{"compound": "interstitial Co in amorphous TiO2", "system": "charge state +3, E_F at midgap, averaged over the lowest-energy site of each cell", "method": "r2SCAN+rVV10 on r2SCAN geometries", "remark": "not checked against measurements; a learned potential made the glass", "solution energy referenced to bulk Co [eV]": -1.59, "dissolution energy with respect to a free Co atom [eV]": -6.48}
{"compound": "regular-density glassy SiO2 (structure created by bond switching)", "system": "one N2 molecule, deepest energy well in a single cell, centered 3.25 Å from the closest atom of the undisturbed matrix, with a closest contact of 3.13 Å between N and O", "method": "PBE0-D3(BJ) on r2SCAN+rVV10 geometries", "remark": "not checked against measurements; the glass is a bond-switching model", "solution energy E_sol (gas-phase reference, negative = bound) [eV]": -0.30}
{"compound": "an extra Zn atom in amorphous AlN", "system": "charge 0, mean over cells' lowest sites", "method": "DFT-r2SCAN", "remark": "not checked against measurements; a learned potential made the glass", "solution energy referenced to bulk Zn [eV]": 1.42, "dissolution energy with respect to a free Zn atom [eV]": -0.05}
{"compound": "hydrogenated amorphous silicon nitride (SiN:H) with 20% H (modelled as Si44N62H26)", "system": "one CH4 molecule, at one cell's lowest site, centred 2.1 Å from the nearest atom of the undisturbed glass, closest contact H to H 1.76 Å", "method": "rev-vdW-DF2 on r2SCAN+rVV10 geometries", "remark": "not checked against measurements; the glass is a bond-switching model", "solution energy E_sol (gas-phase reference, negative = bound) [eV]": 0.39}
{"compound": "Ti2AlN", "space_group": "P63/mmc", "system": "ruthenium interstitial", "method": "PBEsol on r2SCAN geometries", "remark": "not checked against measurements", "solution energy of Ru relative to bulk Ru [eV]": 1.75}
{"compound": "porous organosilicate glass (SiCOH) with two methyl groups to three Si (modelled as Si27C18O45H54)", "system": "one N2 molecule, at one cell's lowest site, centred 2.96 Å from the nearest atom of the undisturbed glass, closest contact N to H 2.82 Å", "method": "rev-vdW-DF2 on r2SCAN+rVV10 geometries", "remark": "not checked against measurements; the glass is a bond-switching model", "solution energy E_sol (gas-phase reference, negative = bound) [eV]": -0.19}
{"compound": "Ta5N6", "space_group": "P63/mcm", "system": "tantalum-site aluminum, energetically preferred site among the inequivalent ones", "method": "PBEsol on r2SCAN geometries", "remark": "not checked against measurements", "E_sol(Al), μ_Al = E_bulk(Al), μ_Ta = E_bulk(Ta) [eV]": -0.41}
{"compound": "Ni", "space_group": "Fm-3m", "system": "O trapped at a vacancy, ferromagnetic, O next to 4 Ni, including the vacancy's formation, O taken from O2 gas", "method": "RPBE", "remark": "not checked against measurements", "energy of solution ΔE_sol (ZPE not included) [eV]": 1.02, "heat of solution with zero-point correction [eV]": 1.02}
{"compound": "CuAl2", "space_group": "I4/mcm", "system": "aluminum-site silicon", "method": "RPBE on r2SCAN geometries", "remark": "not checked against measurements", "E_sol(Si), μ_Si = E_bulk(Si), μ_Al = E_bulk(Al) [eV]": 0.42}
{"compound": "HfO2 (amorphous)", "system": "one N2 molecule, deepest energy well in a single cell, centered 2.18 Å from the closest atom of the undisturbed matrix, with a closest contact of 2.34 Å between N and O", "method": "r2SCAN+rVV10", "remark": "not checked against measurements; a learned potential made the glass; for the intact gas, which may also react with the glass", "solution energy E_sol (gas-phase reference, negative = bound) [eV]": 1.33, "zero-point vibrational energy (ZPVE) correction to the solution energy [eV]": 0.08}
{"compound": "TiSi", "space_group": "Pnma", "system": "fluorine interstitial, energetically preferred site, F with 4 Ti and 4 Si neighbors, HF as the F source, H2 released", "method": "r2SCAN+rVV10 on rescaled r2SCAN geometries", "remark": "not checked against measurements", "energy of solution ΔE_sol (ZPE not included) [eV]": 2.17, "solution energy with zero-point vibrational energy (ZPVE) evaluated at the r2SCAN level [eV]": 2.12}
{"compound": "Ru", "space_group": "P63/mmc", "system": "Li on Ru's site", "method": "DFT-r2SCAN", "remark": "not checked against measurements", "solution energy of Li relative to bulk Li [eV]": 1.04}
{"compound": "TiSi2", "space_group": "Fddd", "system": "Cl at a vacancy trap on the Si sublattice, 5 Ti and 9 Si around the Cl atom, energy to form the vacancy counted, Cl2 gas as the Cl source, removed Si placed in a pure Si reservoir", "method": "RPBE on rescaled r2SCAN geometries", "remark": "not checked against measurements", "energy of solution ΔE_sol (ZPE not included) [eV]": 1.53, "solution energy with zero-point vibrational energy (ZPVE) evaluated at the r2SCAN level [eV]": 1.55}
{"compound": "interstitial Mo in amorphous TiO2", "system": "charge state +5, E_F at midgap, averaged over the lowest-energy site of each cell", "method": "HSE06 on r2SCAN geometries", "remark": "not checked against measurements; a learned potential made the glass", "dissolution energy with respect to a free Mo atom [eV]": -10.21}
{"compound": "TiAl3", "space_group": "I4/mmm", "system": "oxygen interstitial, preferred site, O chemical potential from O2(g)", "method": "r2SCAN+rVV10 on rescaled r2SCAN geometries", "remark": "not checked against measurements", "energy of solution ΔE_sol (ZPE not included) [eV]": -2.36, "solution energy with zero-point vibrational energy (ZPVE) evaluated at the r2SCAN level [eV]": -2.34}
{"compound": "phosphosilicate glass (P/Si molar ratio 0.125, simulated as Si32P4O74)", "system": "one CO molecule, deepest energy well in a single cell, centered 3.19 Å from the closest atom of the undisturbed matrix, with a closest contact of 3.13 Å between C and O", "method": "r2SCAN on r2SCAN+rVV10 geometries", "remark": "not checked against measurements; the glass is a bond-switching model", "solution energy E_sol (gas-phase reference, negative = bound) [eV]": -0.11}
{"compound": "AuAl2", "space_group": "Fm-3m", "system": "H at a vacancy trap on the Au sublattice, H neighboring 4 Al, incl. Au vacancy formation, μ_H from H2(g), μ_Au from pure Au", "method": "RPBE on rescaled r2SCAN geometries", "remark": "not checked against measurements", "energy of solution ΔE_sol (ZPE not included) [eV]": 2.95, "solution energy with zero-point vibrational energy (ZPVE) evaluated at the r2SCAN level [eV]": 2.91}
{"compound": "Si4O5N2 (amorphous)", "system": "one triplet O2 molecule, lowest-energy interstitial site of one cell, centre 2.69 Å from the nearest pristine host atom, shortest nonbonded contact O···O 2.77 Å", "method": "r2SCAN+rVV10", "remark": "not checked against measurements; a learned potential made the glass; the search can miss sites where the gas takes an electron or reacts", "solution energy E_sol (gas-phase reference, negative = bound) [eV]": -0.22, "zero-point vibrational energy (ZPVE) correction to the solution energy [eV]": 0.04}
{"compound": "Pt", "space_group": "Fm-3m", "system": "N–vacancy complex, N coordinated by 4 Pt, vacancy formation energy included, N referenced to gas-phase N2", "method": "DFT-r2SCAN", "remark": "not checked against measurements; run without spin, though r2SCAN would give the crystal moments; a site further from the vacancy may bind it more", "energy of solution ΔE_sol (ZPE not included) [eV]": 2.46, "heat of solution with zero-point correction [eV]": 2.51}
{"compound": "an extra Cu atom in phosphosilicate glass with one P to eight Si", "system": "charge +1, Fermi level at mid-gap, mean over cells' lowest sites", "method": "PBEsol on r2SCAN geometries", "remark": "not checked against measurements; the glass is a bond-switching model", "solution energy referenced to bulk Cu [eV]": 1.70, "dissolution energy with respect to a free Cu atom [eV]": -2.38}
{"compound": "TiAlN2", "space_group": "I41/amd", "system": "molybdenum interstitial, alloy with an ordered atomic arrangement", "method": "RPBE on r2SCAN geometries", "remark": "not checked against measurements; it pushes an atom of Al off its site", "solution energy of Mo relative to bulk Mo [eV]": 9.06}
{"compound": "Sr-atom interstitial in amorphous SiCN:H film material with hydrogen concentration of 39 at.%", "system": "for q = 0, averaged over cells with only the lowest-energy site of each counted", "method": "r2SCAN+rVV10 on r2SCAN geometries", "remark": "not checked against measurements; the glass is a bond-switching model", "solution energy referenced to bulk Sr [eV]": -1.24, "dissolution energy with respect to a free Sr atom [eV]": -3.21}
{"compound": "hydrogenated amorphous carbon (a-C:H, 36 at.% H, C96H54 cell)", "system": "one He atom, deepest energy well in a single cell, centered 2.37 Å from the closest atom of the undisturbed matrix, with a closest contact of 2.40 Å between He and H", "method": "r2SCAN on r2SCAN+rVV10 geometries", "remark": "not checked against measurements; the glass is a bond-switching model", "solution energy E_sol (gas-phase reference, negative = bound) [eV]": 0.05}
{"compound": "TaN", "space_group": "P-6m2", "system": "O at a vacancy trap on the N sublattice, O with 6 Ta and 8 N neighbors, incl. vacancy formation, μ_O from H2O with H2 released, μ_N from pure N", "method": "RPBE on rescaled r2SCAN geometries", "remark": "not checked against measurements", "energy of solution ΔE_sol (ZPE not included) [eV]": 1.78, "solution energy with zero-point vibrational energy (ZPVE) evaluated at the r2SCAN level [eV]": 1.57}
{"compound": "Al3Sc", "space_group": "Pm-3m", "system": "aluminum-site lanthanum", "method": "RPBE on r2SCAN geometries", "remark": "not checked against measurements", "E_sol(La), μ_La = E_bulk(La), μ_Al = E_bulk(Al) [eV]": 2.73}
{"compound": "RuSi", "space_group": "Pm-3m", "system": "interstitial O, most stable site, O taken from O2 gas", "method": "r2SCAN+rVV10 on rescaled r2SCAN geometries", "remark": "not checked against measurements", "energy of solution ΔE_sol (ZPE not included) [eV]": 1.64, "solution energy with zero-point vibrational energy (ZPVE) evaluated at the r2SCAN level [eV]": 1.66}
{"compound": "interstitial Si in amorphous TiSi", "system": "relaxation started from the biggest holes in the network, averaged over sites", "method": "DFT-r2SCAN", "remark": "not checked against measurements; a learned potential made the glass", "solution energy referenced to bulk Si [eV]": 0.38}
{"compound": "W2C", "space_group": "P-31m", "system": "Si on C's site, the lowest of the inequivalent sites", "method": "PBEsol on r2SCAN geometries", "remark": "not checked against measurements", "Si impurity formation energy, referenced to bulk Si and diamond [eV]": 3.53}
{"compound": "Nb", "space_group": "Im-3m", "system": "Ti on Nb's site", "method": "PBEsol on r2SCAN geometries", "remark": "not checked against measurements", "solution energy of Ti relative to bulk Ti [eV]": 0.07}
{"compound": "Ir", "space_group": "Fm-3m", "system": "chlorine interstitial, most favorable position, Cl 4-fold coordinated by Ir, with respect to Cl in gaseous Cl2", "method": "DFT-r2SCAN", "remark": "not checked against measurements; the small cell strains the interstitial, raising its energy", "energy of solution ΔE_sol (ZPE not included) [eV]": 8.26, "heat of solution with zero-point correction [eV]": 8.34}
{"compound": "CoSi", "space_group": "P213", "system": "oxygen interstitial, most stable position, O coordination: 2 Si + 2 Co, O source: O2(g)", "method": "RPBE on rescaled r2SCAN geometries", "remark": "not checked against measurements", "energy of solution ΔE_sol (ZPE not included) [eV]": 1.50, "solution energy with zero-point vibrational energy (ZPVE) evaluated at the r2SCAN level [eV]": 1.57}
{"compound": "Mo2N", "space_group": "I41/amd", "system": "Al on N's site", "method": "optB86b-vdW on r2SCAN geometries", "remark": "not checked against measurements; the host's order may not be its lowest; the perfect host can distort, which makes this less sure", "Al impurity formation energy, referenced to bulk Al and N2 [eV]": 5.68}